crystal	symmetry	case	method	remark	result
ordered CaSe0.25Te0.75	R3m, No. 160	-	r2SCAN meta-GGA	-	volume 41.9 Å³/atom
Zr2ZnGa	P4/mmm	-	optPBE-vdW	-	volume 18.9 Å³/atom
CdGeO6Zn3	R3m, No. 160	-	r2SCAN meta-GGA	doubtful: the gap is so narrow that the bands may be inverted	hole mass (harmonic mean over directions) 0.388 m_e
Zr5TiN6	P-3m1	-	DFT (PBEsol)	-	bulk modulus 271 GPa
Zr2AuC	R-3m	-	MACE-MPA-0 (machine-learned potential)	-	bulk modulus 149 GPa
Cl2CuLi4N	Immm, No. 71	-	r2SCAN meta-GGA	-	lowest optical phonon at the zone centre (negative if imaginary) 103.9 cm⁻¹
NbPb2CGe2	I-4m2	-	HSE06 hybrid DFT	without LO-TO splitting	highest zone-center phonon frequency 492 cm-1
AlMoPtW	F-43m, No. 216	at the lattice parameters of WMoNiAl	DFT (PBEsol)	without LO-TO splitting	highest zone-center phonon frequency 337 cm-1
CCuNb2S2	P3m1, No. 156	at 10 GPa	HSE06 hybrid DFT	-	computed band gap 0.00 eV
Mg2Cd5S7	R3m	-	HSE06 hybrid DFT	-	volume 24.7 Å³/atom
AgIr7	P4/mmm, No. 123	under biaxial strain of -1% in the (110) plane	PET-OMat-S (machine-learned potential)	-	energy relative to the unstrained cell 4.285 meV/atom; mean in-plane stress, positive in tension -4.723 GPa
Hg3Mg2Se3SnTe3	Cm, No. 8	-	HSE06 hybrid DFT	-	volume 32.1 Å³/atom
ordered Ac2Se1.5S0.5Te	Cm, No. 8	uniaxial strain ∥ [010]: +1%	rMGGAC	-	computed smallest direct gap 2.957 eV
Ga5RhSc	P4/mmm, No. 123	-	PET-OMat-S (machine-learned potential)	-	bulk modulus 89 GPa
CaO6Rh2	P-31m, No. 162	-	DFT-LDA	doubtful	lowest optical phonon at the zone centre (negative if imaginary) 139.9 cm⁻¹
Ag2CdSe3SiTe	Cm, No. 8	under biaxial strain of +1.5% in the (100) plane	DFT (PBEsol)	-	energy relative to the unstrained cell 2.738 meV/atom; mean in-plane stress, positive in tension 1.130 GPa
Hg2Mg2Se3Te	P-4m2	-	DFT (PBEsol)	-	lowest optical phonon at the zone centre (negative if imaginary) 17.02 cm⁻¹
AgAlAu2	P4/mmm, No. 123	-	HISS	-	lowest optical phonon at the zone centre (negative if imaginary) 62.83 cm⁻¹
CsNbO3	P4mm, No. 99	-	MACE-MPA-0 (machine-learned potential)	-	shear modulus (Hill average) 19.67 GPa; Young's modulus (Hill average) 52.93 GPa; elastic constant C11 96.83 GPa; elastic constant C12 86.39 GPa; elastic constant C13 35.91 GPa; elastic constant C33 57.08 GPa
Hf3S2Se3Te	P3m1, No. 156	under biaxial strain of -2.4% in the (0001) plane	r2SCAN+D3(BJ)	-	lowest optical phonon at the zone centre (negative if imaginary) 17.77 cm⁻¹
CuTa	P-6m2, No. 187	-	EAM (force field)	-	elastic constant C11 75.32 GPa; elastic constant C12 251.8 GPa; elastic constant C13 53.73 GPa; elastic constant C33 243.6 GPa; elastic constant C44 27.79 GPa
CHf2N2Nb2	Imm2, No. 44	-	DFT (PBEsol)	-	elastic Debye temperature 515.1 K
CaPbF6	R-3	-	DFT (PBEsol)	doubtful: it relaxed to a cell whose proportions differ from the given one's by over 8%; without LO-TO splitting	highest zone-center phonon frequency 546 cm-1
ordered In0.75Ga0.25Sb0.5As0.5	P3m1, No. 156	-	mBEEF	-	volume 30.4 Å³/atom
MgHg2Zn3Te6	P3m1	-	MACE-MPA-0+D3(BJ) (machine-learned potential)	-	lowest optical phonon at the zone centre (negative if imaginary) 17.56 cm⁻¹
layered perovskite O4Sr2V	-	under biaxial strain of +2% in the (001) plane	r2SCAN+rVV10	-	net magnetic moment 0.14 μB/atom
La3PSe2	C2/m	-	r2SCAN+D4	-	volume 28.0 Å³/atom
FeMnZn4	P4/mmm, No. 123	uniaxial strain ∥ [100]: -0.8%	DFT (PBEsol)	-	lowest optical phonon at the zone centre (negative if imaginary) 72.19 cm⁻¹
AgNiSi2Sr	F222, No. 22	-	vdW-DF-cx	-	volume 18.2 Å³/atom
Ba2O6SeSr	Fm-3m, No. 225	-	MN12-SX	-	computed band gap 4.93 eV
NbO5V	Pmn21, No. 31	under biaxial strain of +0.8% in the (001) plane	DSH	-	computed smallest direct gap 4.747 eV
Au2CdTi	Fm-3m, No. 225	-	r2SCAN meta-GGA	without LO-TO splitting	highest zone-center phonon frequency 163 cm-1